First-principles data

Within r²SCAN+U, SrCo6O11 [P63/mmc, no. 194] (at 300 K) is found to have a cubic-to-harmonic force ratio in percent at classical thermal displacements of 12, a Γ_4ph as a percentage of Γ_total for heat-carrying phonons of 5 and a 100 × κC/(κP + κC) of 4. Within r²SCAN+rVV10, Ba2SiTe2Se2 [P21/m] (at 600 K) is found to have a cubic-to-harmonic force ratio in percent at classical thermal displacements of 27, a Γ_4ph as a percentage of Γ_total for heat-carrying phonons of 16 and a 100 × κC/(κP + κC) of 22. In2MoSbO8 [Cmmm, no. 65] (at 600 K) was studied in r²SCAN+U, where its cubic-to-harmonic force ratio in percent at classical thermal displacements equals 20, its Γ_4ph as a percentage of Γ_total for heat-carrying phonons equals 11 and its 100 × κC/(κP + κC) equals 6. Sr2ZnBiP [P21/m] (at 300 K) was studied in r²SCAN+rVV10, where its cubic-to-harmonic force ratio in percent at classical thermal displacements equals 21, its Γ_4ph as a percentage of Γ_total for heat-carrying phonons equals 10 and its 100 × κC/(κP + κC) equals 4. L-antimony(III) oxyfluoride (at 300 K) was studied in r²SCAN+rVV10, where its cubic-to-harmonic force ratio in percent at classical thermal displacements equals 15, its Γ_4ph as a percentage of Γ_total for heat-carrying phonons equals 18 and its 100 × κC/(κP + κC) equals 11. Within r2SCAN, MgIn2S4 [Fd-3m] (at 300 K) is found to have a cubic-to-harmonic force ratio in percent at classical thermal displacements of 19, a Γ_4ph as a percentage of Γ_total for heat-carrying phonons of 8 and a 100 × κC/(κP + κC) of 6. Within r2SCAN, TaMnCoGa [F-43m, no. 216] (at 300 K) is found to have a cubic-to-harmonic force ratio in percent at classical thermal displacements of 10, a Γ_4ph as a percentage of Γ_total for heat-carrying phonons of 4 and a 100 × κC/(κP + κC) of 0.00. InGeIrO6 [P-31c] (at 600 K) was studied in r2SCAN, where its cubic-to-harmonic force ratio in percent at classical thermal displacements equals 18, its Γ_4ph as a percentage of Γ_total for heat-carrying phonons equals 6 and its 100 × κC/(κP + κC) equals 8. Within r2SCAN, ZnGeF6 [R-3] (at 300 K) is found to have a cubic-to-harmonic force ratio in percent at classical thermal displacements of 16, a Γ_4ph as a percentage of Γ_total for heat-carrying phonons of 11 and a 100 × κC/(κP + κC) of 6. Zn2Fe3CrO8 [R-3m, no. 166] (at 600 K) was studied in r²SCAN+U, where its cubic-to-harmonic force ratio in percent at classical thermal displacements equals 23, its Γ_4ph as a percentage of Γ_total for heat-carrying phonons equals 9 and its 100 × κC/(κP + κC) equals 6. Within r2SCAN, Ca2YbRuO6 [P21/c] (at 600 K) is found to have a cubic-to-harmonic force ratio in percent at classical thermal displacements of 22, a Γ_4ph as a percentage of Γ_total for heat-carrying phonons of 16 and a 100 × κC/(κP + κC) of 28. Within r2SCAN, Gd2MoO3(SeO3)3 [P-1, no. 2] (at 600 K) is found to have a cubic-to-harmonic force ratio in percent at classical thermal displacements of 20, a Γ_4ph as a percentage of Γ_total for heat-carrying phonons of 9 and a 100 × κC/(κP + κC) of 24.